Task: estimate the r2SCAN+U result for orthorhombic VFeSi2O6 (Pna2_1).
Answer: largest atomic moment 3.35 μB, magnetisation 0.00 T and lead of parallel spins over the best other order -67.6 meV per magnetic atom

Task: estimate the r2SCAN+U result for orthorhombic V3Y4SiO16 (C222) (remark: the magnetic order is undecided).
Answer: largest atomic moment 0.18 μB, magnetisation 0.04 T, size of the spin polarisation at Fermi level 99 % and lead of parallel spins over the best other order 0.0 meV per magnetic atom

Q: What does r2SCAN meta-GGA give for Mg2FeTi3N6 (Imma)?
A: The largest atomic moment is 3.44 μB, the magnetisation is 0.00 T, the size of the spin polarisation at Fermi level is 0.00 % and the lead of parallel spins over the best other order is -30 meV per magnetic atom.

Task: estimate the r2SCAN meta-GGA result for monoclinic Mg7GdSr7LiO16 (Pm) (remark: the magnetic order is undecided).
Answer: largest atomic moment 6.87 μB, magnetisation 0.20 T and lead of parallel spins over the best other order 0.0 meV per magnetic atom

Task: estimate the r2SCAN meta-GGA result for scheelite GdAsO4.
Answer: largest atomic moment 6.89 μB, magnetisation 0.00 T and lead of parallel spins over the best other order -1 meV per magnetic atom

Task: estimate the r2SCAN meta-GGA result for orthorhombic cobalt nickel gallium germanide (Co3Ni2Ga4Ge2) (Immm).
Answer: largest atomic moment 1.10 μB, magnetisation 0.21 T, size of the spin polarisation at Fermi level 30 % and lead of parallel spins over the best other order 9 meV per magnetic atom

Task: estimate the r2SCAN+U result for monoclinic palladium indium tungsten oxide (PdIn11W12O48) (Cm) (remark: the magnetic order is undecided).
Answer: largest atomic moment 0.46 μB, magnetisation 0.15 T and lead of parallel spins over the best other order 0.0 meV per magnetic atom

Q: What does r2SCAN+U give for monoclinic Ni5O6H4F2 (P2/m)?
A: The largest atomic moment is 1.75 μB, the magnetisation is 0.16 T and the lead of parallel spins over the best other order is -46 meV per magnetic atom.

Task: estimate the HSE06 hybrid DFT result for orthorhombic V4Ta4CrSr7O24 (Cmm2).
Answer: largest atomic moment 3.01 μB, magnetisation 0.00 T and lead of parallel spins over the best other order -28 meV per magnetic atom

Task: estimate the r2SCAN meta-GGA result for B2 MnNi (Pm-3m).
Answer: largest atomic moment 3.79 μB, magnetisation 2.25 T, size of the spin polarisation at Fermi level 38 % and lead of parallel spins over the best other order 141 meV per magnetic atom

Q: What does r2SCAN meta-GGA give for cubic tungsten cobalt germanide (WCo6Ge) (Fm-3m)?
A: The largest atomic moment is 1.30 μB, the magnetisation is 0.00 T, the size of the spin polarisation at Fermi level is 0.00 % and the lead of parallel spins over the best other order is -5 meV per magnetic atom.

Task: estimate the r2SCAN meta-GGA result for Ba2LaSc2O6 (I4/mmm) (remark: the magnetic order is undecided).
Answer: largest atomic moment 0.08 μB, magnetisation 0.05 T and size of the spin polarisation at Fermi level 63 %

Task: estimate the r2SCAN meta-GGA result for tetragonal Gd2Si2O7 (P4_12_12) (remark: the magnetic order is undecided).
Answer: largest atomic moment 6.84 μB, magnetisation 0.00 T and lead of parallel spins over the best other order -2 meV per magnetic atom

Q: What does r2SCAN+U give for triclinic Fe12BO36C11 (P1)?
A: The largest atomic moment is 3.96 μB, the magnetisation is 0.02 T and the lead of parallel spins over the best other order is -14 meV per magnetic atom.

Q: What does r2SCAN meta-GGA give for trigonal Co-Ir compound Co5Ir (P-3m1)?
A: The largest atomic moment is 2.02 μB, the magnetisation is 0.00 T, the size of the spin polarisation at Fermi level is 0.00 % and the lead of parallel spins over the best other order is -6 meV per magnetic atom.

Q: What does r2SCAN+U give for tetragonal titanium technetium oxide (Ti2TcO6) (P4_2/mnm)?
A: The largest atomic moment is 1.66 μB, the magnetisation is 0.00 T and the lead of parallel spins over the best other order is -19 meV per magnetic atom.

Task: estimate the r2SCAN meta-GGA result for rhombohedral NiGeO3 (R-3).
Answer: largest atomic moment 1.65 μB, magnetisation 0.00 T and lead of parallel spins over the best other order -4 meV per magnetic atom

Task: estimate the HSE06 hybrid DFT result for Mn2Cr(BO3)3 (C2/c) (remark: the magnetic order is undecided).
Answer: largest atomic moment 3.33 μB and lead of parallel spins over the best other order -7 meV per magnetic atom

Task: estimate the r2SCAN+U result for rhombohedral calcium nickel oxide (CaNiO2) (R-3m).
Answer: largest atomic moment 1.70 μB, magnetisation 0.00 T and lead of parallel spins over the best other order -1 meV per magnetic atom

Task: estimate the r2SCAN meta-GGA result for cubic manganese nickel silicide (Mn2NiSi) (F-43m).
Answer: largest atomic moment 3.44 μB, magnetisation 0.18 T, size of the spin polarisation at Fermi level 14 % and lead of parallel spins over the best other order -55 meV per magnetic atom

Q: What does r2SCAN meta-GGA give for cubic uranium iridium antimonide (U3Ir3Sb4) (I-43d) (remark: the magnetic order is undecided)?
A: The largest atomic moment is 2.06 μB, the magnetisation is 0.12 T, the size of the spin polarisation at Fermi level is 11 % and the lead of parallel spins over the best other order is -46 meV per magnetic atom.

Q: What does r2SCAN+U give for Ba3Cu3Sc3InO12 (I222) (remark: the magnetic order is undecided)?
A: The largest atomic moment is 0.62 μB, the magnetisation is 0.12 T and the lead of parallel spins over the best other order is 0.0 meV per magnetic atom.

Task: estimate the r2SCAN meta-GGA result for orthorhombic Fe2ZrScGeSi (Pmma).
Answer: largest atomic moment 2.72 μB, magnetisation 0.59 T, size of the spin polarisation at Fermi level 23 % and lead of parallel spins over the best other order 28 meV per magnetic atom

Q: What does r2SCAN+U give for orthorhombic chromium oxide (Cr2O5) (Pnma)?
A: The largest atomic moment is 1.74 μB, the magnetisation is 0.00 T, the size of the spin polarisation at Fermi level is 0.00 % and the lead of parallel spins over the best other order is -5 meV per magnetic atom.

Task: estimate the r2SCAN+rVV10 result for orthorhombic FeBeZnRb2Te4 (I222).
Answer: largest atomic moment 3.30 μB, magnetisation 0.00 T and lead of parallel spins over the best other order -41 meV per magnetic atom

Task: estimate the r2SCAN+U result for cubic copper aluminum tungsten oxide (Cu3Al2W2O12) (Pn-3).
Answer: largest atomic moment 0.69 μB, magnetisation 0.00 T and lead of parallel spins over the best other order -1.1 meV per magnetic atom

Task: estimate the r2SCAN meta-GGA result for tetragonal HgCuPd5RuSc8 (P4/nmm).
Answer: largest atomic moment 0.41 μB, magnetisation 0.03 T, size of the spin polarisation at Fermi level 4 % and lead of parallel spins over the best other order 8.4 meV per magnetic atom

Q: What does r2SCAN+rVV10 give for MnClF (Pmmn)?
A: The largest atomic moment is 4.14 μB, the magnetisation is 0.00 T and the lead of parallel spins over the best other order is -35 meV per magnetic atom.

Q: What does r2SCAN+U+rVV10 give for trigonal aluminum chromium telluride (Al2CrTe4) (P-3m1) (remark: the magnetic order is undecided)?
A: The largest atomic moment is 3.83 μB, the magnetisation is 0.00 T and the size of the spin polarisation at Fermi level is 0.00 %.

Task: estimate the r2SCAN+U+rVV10 result for orthorhombic copper magnesium oxide (CuMg2O3) (Immm).
Answer: largest atomic moment 0.68 μB, magnetisation 0.00 T and lead of parallel spins over the best other order -114 meV per magnetic atom

Q: What does r2SCAN meta-GGA give for orthorhombic Co6B2As (Immm)?
A: The largest atomic moment is 1.37 μB, the magnetisation is 0.99 T, the size of the spin polarisation at Fermi level is 28 % and the lead of parallel spins over the best other order is 27 meV per magnetic atom.

Task: estimate the r2SCAN meta-GGA result for triclinic barium copper iridium fluoride (Ba7CuIr8F48) (P1) (remark: the magnetic order is undecided).
Answer: largest atomic moment 0.64 μB, magnetisation 0.11 T and lead of parallel spins over the best other order 0.0 meV per magnetic atom